{"compound": "Sr3V2H2O5(1 0 1) slab", "space_group": "Immm", "system": "outermost layer H, subsurface Sr and H, from the bulk band edges", "method": "HSE06", "ionisation energy [eV]": 3.4}
{"compound": "W2MoSe2S4", "space_group": "P-6m2", "system": "(0001) surface, ending in S over W, S and Se, from the bulk band edges", "method": "HSE06", "ionisation energy [eV]": 5.5}
{"compound": "Ag2CuFeF7(1 1 -1) slab", "space_group": "C2/c", "system": "outermost layer 2 F, subsurface Ag2Fe (out of Ag3Fe) and F, from the bulk band edges", "method": "r2SCAN+U", "ionisation energy [eV]": 6.5}
{"compound": "Ag2ZrF6(0 0 1) slab", "space_group": "P4_2/mnm", "system": "outermost layer Ag, subsurface 2 F, from the bulk band edges", "method": "r²SCAN", "ionisation energy [eV]": 5.8}
{"compound": "CaMg2Sb2(10-12) slab", "space_group": "P-3m1", "system": "outermost layer half a plane of Ca, subsurface Mg, from the bulk band edges", "method": "r2SCAN+rVV10", "ionisation energy [eV]": 3.6}
{"compound": "Zn4P6ON12(1 0 0) slab", "space_group": "I-43m", "system": "outermost layer half a plane of P, subsurface 2 Zn, from the bulk band edges", "method": "r²SCAN", "ionisation energy [eV]": 6.8}
{"compound": "MgSnF4(0 0 1) slab", "space_group": "P-1", "system": "outermost layer Sn, subsurface 2 F, from the bulk band edges", "method": "HSE06", "ionisation energy [eV]": 6.5}
{"compound": "pyrite-type osmium disulfide(1 1 1) slab", "system": "outermost layer 3 S, subsurface S, from the bulk band edges", "method": "HSE06", "ionisation energy [eV]": 6.7}
{"compound": "lanthanum(III) molybdate(0 1 0) slab", "space_group": "C2/c", "system": "outermost layer 4 O, subsurface 2 O, from the bulk band edges", "method": "r²SCAN", "ionisation energy [eV]": 7.7}
{"compound": "CuCo4GaS8(1 1 0) slab", "space_group": "F-43m", "system": "outermost layer half a plane of S, subsurface 2 Co, from the bulk band edges", "method": "r²SCAN", "ionisation energy [eV]": 5.9}
{"compound": "ZnSc2Se4 spinel(1 1 1) slab", "system": "outermost layer half a plane of Sc, subsurface Zn, from the bulk band edges", "method": "HSE06", "ionisation energy [eV]": 4.9}
{"compound": "silver copper sulfide(1 1 0) slab", "space_group": "Pnma", "system": "outermost layer Ag, subsurface Cu2S2, from the bulk band edges", "method": "HSE06", "ionisation energy [eV]": 5.6}
{"compound": "CdInAsS(01-18) slab", "space_group": "R3m", "system": "outermost layer CdInAsS, subsurface CdInAsS, from the bulk band edges", "method": "r2SCAN+rVV10", "ionisation energy [eV]": 5.4}
{"compound": "β-nickel(II) pyrophosphate(1 1 0) slab", "system": "outermost layer 2 O, subsurface Ni, from the bulk band edges", "method": "HSE06", "ionisation energy [eV]": 8.5}
{"compound": "SrNi4O8", "space_group": "R-3m", "system": "(01-15) surface, ending in 2 O over 2 Ni, from the bulk band edges", "method": "r2SCAN+U", "ionisation energy [eV]": 6.6}
{"compound": "Mg2B24C(0 0 1) slab", "space_group": "P-4n2", "system": "outermost layer 2 B, subsurface 10 B, from the bulk band edges", "method": "r²SCAN", "ionisation energy [eV]": 5.9}
{"compound": "Mg2HgTe3(0 1 0) slab", "space_group": "Cc", "system": "outermost layer MgHgTe2, subsurface Mg2Te2, from the bulk band edges", "method": "HSE06", "ionisation energy [eV]": 6.1}
{"compound": "Cu2Al2Te3Se(0 0 1) slab", "space_group": "C2", "system": "outermost layer Te, subsurface Al, from the bulk band edges", "method": "HSE06", "ionisation energy [eV]": 5.5}
{"compound": "Ca2ZrS4", "space_group": "Pbam", "system": "(010) surface, ending in S over Zr, from the bulk band edges", "method": "HSE06", "ionisation energy [eV]": 6.6}
{"compound": "Na5WO4N(1 1 0) slab", "space_group": "Cmc2_1", "system": "outermost layer half a plane of Na, subsurface N, O, half a plane of Na and NaWO, from the bulk band edges", "method": "HSE06", "ionisation energy [eV]": 4.8}
{"compound": "YOF", "space_group": "P21/c", "system": "(111) surface, ending in F over O, from the bulk band edges", "method": "r²SCAN", "ionisation energy [eV]": 6.6}
{"compound": "AgTiO(AsO4)", "space_group": "C2/c", "system": "(1 1 0)-oriented surface, outermost layer O, subsurface AgOAs, from the bulk band edges", "method": "HSE06", "ionisation energy [eV]": 7.7}
{"compound": "K4Mo2O6S2·3H2O", "space_group": "C2/c", "system": "(001) surface, ending in OH over K, from the bulk band edges", "method": "HSE06", "ionisation energy [eV]": 6.7}
{"compound": "strontium aluminate(0 0 1) slab", "space_group": "C2", "system": "outermost layer O, subsurface Sr, from the bulk band edges", "method": "r²SCAN", "ionisation energy [eV]": 6.0}
{"compound": "layered perovskite NaYTiO4(2 1 1) slab", "space_group": "Pbcm", "system": "outermost layer Na2O, subsurface 2 O, from the bulk band edges", "method": "r²SCAN", "ionisation energy [eV]": 6.3}
{"compound": "Sr2Ag2NiO2Se2(0 0 1) slab", "space_group": "I4/mmm", "system": "outermost layer half a plane of Ag, subsurface Se, from the bulk band edges", "method": "HSE06", "ionisation energy [eV]": 6.0}
{"compound": "CaCTeO5(0 1 0) slab", "space_group": "Pbca", "system": "outermost layer O, subsurface Te, from the bulk band edges", "method": "r²SCAN", "ionisation energy [eV]": 7.3}
{"compound": "Bi2MoO6", "space_group": "Pca21", "system": "(110) surface, ending in O over BiO2, from the bulk band edges", "method": "r²SCAN", "ionisation energy [eV]": 6.5}
{"compound": "RbBa4Sb3O(1 0 1) slab", "space_group": "I4/mcm", "system": "outermost layer half a plane of RbBa2, subsurface Sb, from the bulk band edges", "method": "r2SCAN+rVV10", "ionisation energy [eV]": 2.8}
{"compound": "Ba2NdRuO6", "space_group": "C2/m", "system": "(100) surface, ending in O over 2 Ba, from the bulk band edges", "method": "HSE06", "remark": "4f levels left out", "ionisation energy [eV]": 4.4}
{"compound": "cadmium pyrophosphate(0 1 0) slab", "space_group": "P-1", "system": "outermost layer half a plane of O, subsurface O, from the bulk band edges", "method": "r²SCAN", "ionisation energy [eV]": 8.0}
{"compound": "Cu2ZnSiSe3S(0 0 1) slab", "space_group": "Cm", "system": "outermost layer half a plane of Cu, subsurface SeS, from the bulk band edges", "method": "HSE06", "ionisation energy [eV]": 5.3}